Simulation summary

W3RuIr2 in No. 123 by r2SCAN meta-GGA -> absorption cross section per particle volume (C_abs/V) for a small sphere immersed in water, 400 to 700 nm 8.8 μm²/μm³, absorption cross section per particle volume (C_abs/V) for a small sphere immersed in water, 700 to 1350 nm 4.4 μm²/μm³
Hf2Ru3Ga in No. 123 by r2SCAN meta-GGA -> absorption cross section per particle volume (C_abs/V) for a small sphere immersed in water, 400 to 700 nm 8.8 μm²/μm³, absorption cross section per particle volume (C_abs/V) for a small sphere immersed in water, 700 to 1350 nm 5.7 μm²/μm³
ErRh3Si2 in P6/mmm by r2SCAN meta-GGA -> absorption cross section per particle volume (C_abs/V) for a small sphere immersed in water, 400 to 700 nm 21 μm²/μm³, absorption cross section per particle volume (C_abs/V) for a small sphere immersed in water, 700 to 1350 nm 3.8 μm²/μm³
BaRu4P12 in No. 204 by r2SCAN meta-GGA -> absorption cross section per particle volume (C_abs/V) for a small sphere immersed in water, 400 to 700 nm 3.8 μm²/μm³, absorption cross section per particle volume (C_abs/V) for a small sphere immersed in water, 700 to 1350 nm 5.2 μm²/μm³
La2Rh2Ir3B4 in No. 69 by r2SCAN meta-GGA -> absorption cross section per particle volume (C_abs/V) for a small sphere immersed in water, 400 to 700 nm 13 μm²/μm³, absorption cross section per particle volume (C_abs/V) for a small sphere immersed in water, 700 to 1350 nm 3.5 μm²/μm³
Ti3SnH in No. 221 by r2SCAN meta-GGA -> absorption cross section per particle volume (C_abs/V) for a small sphere immersed in water, 400 to 700 nm 18 μm²/μm³, absorption cross section per particle volume (C_abs/V) for a small sphere immersed in water, 700 to 1350 nm 6.0 μm²/μm³
HfMo2 in No. 139 by r2SCAN meta-GGA -> absorption cross section per particle volume (C_abs/V) for a small sphere immersed in water, 400 to 700 nm 8.8 μm²/μm³, absorption cross section per particle volume (C_abs/V) for a small sphere immersed in water, 700 to 1350 nm 4.7 μm²/μm³
Ba3Pt4In4 in No. 71 by r2SCAN meta-GGA -> absorption cross section per particle volume (C_abs/V) for a small sphere immersed in water, 400 to 700 nm 15 μm²/μm³, absorption cross section per particle volume (C_abs/V) for a small sphere immersed in water, 700 to 1350 nm 7.2 μm²/μm³
SrPt8P2 in No. 12 by r2SCAN meta-GGA -> absorption cross section per particle volume (C_abs/V) for a small sphere immersed in water, 400 to 700 nm 17 μm²/μm³, absorption cross section per particle volume (C_abs/V) for a small sphere immersed in water, 700 to 1350 nm 4.6 μm²/μm³
Sc3RuGa3 in C2/m by r2SCAN meta-GGA -> absorption cross section per particle volume (C_abs/V) for a small sphere immersed in water, 400 to 700 nm 18 μm²/μm³, absorption cross section per particle volume (C_abs/V) for a small sphere immersed in water, 700 to 1350 nm 5.3 μm²/μm³
Ta3As in No. 82 by r2SCAN meta-GGA -> absorption cross section per particle volume (C_abs/V) for a small sphere immersed in water, 400 to 700 nm 11 μm²/μm³, absorption cross section per particle volume (C_abs/V) for a small sphere immersed in water, 700 to 1350 nm 4.0 μm²/μm³
ordered RhZn2Ge0.5Si0.5 in No. 187 by r2SCAN meta-GGA -> absorption cross section per particle volume (C_abs/V) for a small sphere immersed in water, 400 to 700 nm 12 μm²/μm³, absorption cross section per particle volume (C_abs/V) for a small sphere immersed in water, 700 to 1350 nm 5.3 μm²/μm³
ordered Sc3SiTe1.5Se0.5 in No. 12 by r2SCAN meta-GGA -> absorption cross section per particle volume (C_abs/V) for a small sphere immersed in water, 400 to 700 nm 15 μm²/μm³, absorption cross section per particle volume (C_abs/V) for a small sphere immersed in water, 700 to 1350 nm 6.1 μm²/μm³
Y4AsPSe2 in No. 10 by r2SCAN meta-GGA -> absorption cross section per particle volume (C_abs/V) for a small sphere immersed in water, 400 to 700 nm 8.6 μm²/μm³, absorption cross section per particle volume (C_abs/V) for a small sphere immersed in water, 700 to 1350 nm 26 μm²/μm³
Sc3Pt4Al7 in No. 12 by r2SCAN meta-GGA -> absorption cross section per particle volume (C_abs/V) for a small sphere immersed in water, 400 to 700 nm 19 μm²/μm³, absorption cross section per particle volume (C_abs/V) for a small sphere immersed in water, 700 to 1350 nm 4.7 μm²/μm³
Y3AsTe2 in P-3m1 by r2SCAN+rVV10 -> absorption cross section per particle volume (C_abs/V) for a small sphere immersed in water, 400 to 700 nm 10 μm²/μm³, absorption cross section per particle volume (C_abs/V) for a small sphere immersed in water, 700 to 1350 nm 25 μm²/μm³
Y3Co4Al12 in P63/mmc by r2SCAN meta-GGA -> absorption cross section per particle volume (C_abs/V) for a small sphere immersed in water, 400 to 700 nm 11 μm²/μm³, absorption cross section per particle volume (C_abs/V) for a small sphere immersed in water, 700 to 1350 nm 3.4 μm²/μm³
Rh4SiAs3 in No. 6 by r2SCAN meta-GGA -> absorption cross section per particle volume (C_abs/V) for a small sphere immersed in water, 400 to 700 nm 11 μm²/μm³, absorption cross section per particle volume (C_abs/V) for a small sphere immersed in water, 700 to 1350 nm 4.2 μm²/μm³
Mg6Pd2Zn in P-3m1 by r2SCAN meta-GGA -> absorption cross section per particle volume (C_abs/V) for a small sphere immersed in water, 400 to 700 nm 17 μm²/μm³, absorption cross section per particle volume (C_abs/V) for a small sphere immersed in water, 700 to 1350 nm 3.6 μm²/μm³
Ag3Mg4F12 in No. 204 by r2SCAN meta-GGA -> absorption cross section per particle volume (C_abs/V) for a small sphere immersed in water, 400 to 700 nm 2.4 μm²/μm³, absorption cross section per particle volume (C_abs/V) for a small sphere immersed in water, 700 to 1350 nm 1.2 μm²/μm³
Y5Ru4Pd in P4/mmm by r2SCAN meta-GGA -> absorption cross section per particle volume (C_abs/V) for a small sphere immersed in water, 400 to 700 nm 20 μm²/μm³, absorption cross section per particle volume (C_abs/V) for a small sphere immersed in water, 700 to 1350 nm 6.7 μm²/μm³
PtGa2Al8 in No. 12 by r2SCAN meta-GGA -> absorption cross section per particle volume (C_abs/V) for a small sphere immersed in water, 400 to 700 nm 7.0 μm²/μm³, absorption cross section per particle volume (C_abs/V) for a small sphere immersed in water, 700 to 1350 nm 2.1 μm²/μm³
Ba2CaAg3Bi4 in P-4m2 by r2SCAN+rVV10 -> absorption cross section per particle volume (C_abs/V) for a small sphere immersed in water, 400 to 700 nm 13 μm²/μm³, absorption cross section per particle volume (C_abs/V) for a small sphere immersed in water, 700 to 1350 nm 9.4 μm²/μm³
Ag6GeO4(SO4) in No. 141 by r2SCAN meta-GGA -> absorption cross section per particle volume (C_abs/V) for a small sphere immersed in water, 400 to 700 nm 6.7 μm²/μm³, absorption cross section per particle volume (C_abs/V) for a small sphere immersed in water, 700 to 1350 nm 1.4 μm²/μm³